First-principles data

Ga2PSb [R3m], -0.5% biaxial strain in the (0001) plane by SevenNet-0 (machine-learned potential) -> volume 24.7 Å³/atom
Pd₂Co₅Ni [No. 156] by DFT (PBE) -> net moment 1.22 μB/atom